HSE06 predicts that trigonal Cr2S3 has a calculated energy gap of 1.38 eV. Experiment gives Cr2S3 (phase not stated) a band gap of 0.9 eV. r2SCAN gives Bi2SiO5 in Pnma, orthorhombic a hole effective mass along b of 0.54 m_0 and a m*h,a of 6.2 m_0. r2SCAN predicts that Ba3EuIr2O9 in C2/c has a resistivity × MFP, worst axis of 258 ×10⁻¹⁶ Ω m² and a current spin polarisation P of 97 %. r²SCAN+U gives BaMgCoF6 in C2/c an elastic shear modulus of 23.9 GPa, a Young modulus of 63.9 GPa, a Poisson ratio (ν) of 0.34, a ρ_calc of 4.04 g cm⁻³, a bulk modulus −V(∂P/∂V) of 65.6 GPa and a universal anisotropy of 1.5. r2SCAN gives CuBaLiF6 in P312, trigonal a mean Li Bader volume of 2.9 Å^3, a mean Ba Bader volume of 25.7 Å^3, a mean Cu Bader volume of 7.0 Å^3 and a mean F Bader volume of 15.4 Å^3. r2SCAN predicts that InPd2Ba in R-3m, rhombohedral has an In 5p orbital occupancy per atom of 2.3 and an occupied In 5p band center relative to the Fermi level of -2.46 eV. r2SCAN predicts that BiLaCa2O6 in P21/c, monoclinic has a mean Ca Bader volume of 12.4 Å^3, a mean La Bader volume of 18.6 Å^3, a mean Bi Bader volume of 12.6 Å^3 and a mean O Bader volume of 15.3 Å^3. r2SCAN gives Bi3Pd12Mg in P4/mmm, tetragonal an elastic shear modulus of 46.1 GPa, a Young modulus of 125 GPa, a Poisson ratio (ν) of 0.35, a ρ_calc of 12 g cm⁻³, a bulk modulus −V(∂P/∂V) of 142 GPa and a universal anisotropy of 0.25. r2SCAN predicts that Ir6WNb in P-6m2, hexagonal has a real dielectric function ε1(633 nm) of 19 and an imaginary part of the dielectric constant at a wavelength of 633 nm of 31. r2SCAN gives Ti3ScSr4O12 in Im-3m, cubic (remark: metallic, and in good metals electrons carry most of the heat) a bulk/shear modulus ratio of 1.63, a P-wave velocity VP of 8.00 km/s, a transverse sound velocity of 4.64 km/s, an average sound velocity of 5.15 km/s, a θ_Debye of 663 K and an amorphous limit of the lattice thermal conductivity of 1.8 W/(m·K). r2SCAN gives MgRhPdSb in F-43m a real dielectric function ε1(633 nm) of 2.9 and an imaginary part of the dielectric constant at a wavelength of 633 nm of 7.3. r2SCAN gives Zn2Pd4TiMg in P4/mmm, tetragonal a ratio of absorption cross-section to particle volume for a small sphere suspended in water at wavelengths of 400 to 700 nm of 16 μm²/μm³ and a ratio of absorption cross-section to particle volume for a small sphere suspended in water at wavelengths of 700 to 1350 nm of 6.5 μm²/μm³. r2SCAN predicts that Zn2Rh6B in Fm-3m, cubic has a bulk modulus B of 224 GPa. r2SCAN gives Cu2Mg3Sr2 in C2/m, monoclinic a 11 component of the elastic stiffness tensor in Voigt notation of 48.4 GPa, a 12 component of the elastic stiffness tensor in Voigt notation of 25.9 GPa, a 13 component of the elastic stiffness tensor in Voigt notation of 18.3 GPa, a 22 component of the elastic stiffness tensor in Voigt notation of 57.1 GPa, a 23 component of the elastic stiffness tensor in Voigt notation of 32.8 GPa and a 33 component of the elastic stiffness tensor in Voigt notation of 57.0 GPa. r²SCAN+rVV10 gives SnAtBr in Pnma, orthorhombic a mean Bader charge on tin atoms of 1.01 e, a mean Bader charge on astatine atoms of -0.39 e and a mean Bader charge on bromine atoms of -0.62 e. r²SCAN+U predicts that PbCo2H3P3O9 in Cm, monoclinic has a VB1–VB2 splitting in the spin channel of the VBM of 0.06 eV.